Compound & Method & Remark & Rate per path of exchange with a surface atom (25 °C) [s⁻¹] & Rate per path of exchange with a surface atom (100 °C) [s⁻¹] & Rate per path of exchange with a surface atom (250 °C) [s⁻¹] & Rate per path of exchange with a surface atom (400 °C) [s⁻¹] \\
\hline
single Co adatom on 1 ML pseudomorphic Co/Cu(100) & transition-state theory on r²SCAN+rVV10 with PBEsol's prefactor & not checked against measurements; the added element's arrangement is assumed; the prefactor is assumed, and may be tenfold off & 9.3e-06 & 0.031 & 330 & 55000 \\
single W adatom on Sn-substituted Mo(110) (Sn in 1/4 of the top layer) & transition-state theory on PBEsol with r²SCAN+rVV10's prefactor & not checked against measurements; the added element's arrangement is assumed; the prefactor is assumed, and may be tenfold off & 6.9e-25 & 1.5e-17 & 3.4e-09 & 0.00015 \\